First-principles data

Within DFT (r2SCAN), BaInP in P4/nmm, #129 is found to have an average DOS within approximately ±0.2 eV of the Fermi level of 0.210 states/eV per atom.
Within DFT-PBEsol, N(i)⁰ in In3Ga2N5 in R3m, #160 (30-atom cell) (remark: doubtful: the moment doesn't fit the electron count, so bands are partly filled on this k-mesh) is found to have a net μ_spin per cell of 1.125 Bohr magnetons and a highest spin moment of any atom of 0.265 Bohr magnetons.
Zr4IrRh2Co in Pm, #6 was studied in SevenNet-l3i5 (machine-learned potential), where its volume per atom equals 18.1 Å³/atom.
V(Ga)⁰ in Cr2GaSe4 in Fd-3m, #227 (28-atom cell) was studied in hybrid DFT (HSE06), where its average DOS within approximately ±0.4 eV of the Fermi level equals 0.096 states/eV per atom, its spin polarisation in the vicinity of the Fermi level equals 66.48 %, its net μ_spin per cell equals 24.69 Bohr magnetons and its highest spin moment of any atom equals 3.176 Bohr magnetons.
V(Ge)⁰ in IrNi2Ge in P4/mmm, #123 (32-atom cell) was studied in BEEF-vdW, where its spin polarisation in the vicinity of the Fermi level equals -11.23 % and its highest spin moment of any atom equals 0.289 Bohr magnetons.
HfZrTi3N5 in R3m was studied in MS-PBEl (remark: doubtful: it includes the strain energy of another functional's geometry), where its formation energy equals -1.65 eV per atom.
Within DFT-PBEsol, La(Hf) in Hf3Zn3N in Fd-3m, #227 (1 in 12) is found to have a ΔE_sub of 1.68 eV.
F(i)⁰ in Tl2PdCuF6 in I4/mmm, #139 (30-atom cell, from the pure elements) was studied in mBEEF (remark: doubtful: it includes the strain energy of another functional's geometry), where its formation enthalpy equals -0.22 eV.